Simulation summary

crystal & case & functional & shortest Pd-C distance (center to ligand) [Å] & longest Pd-C distance (center to ligand) [Å] & allyl-Pd-allyl angle [degrees] \\
\hline
gaseous Pd(allyl)2 & name: bis(allyl)palladium & ωB97X-D3(BJ) & 2.132 & 2.164 & 180 \\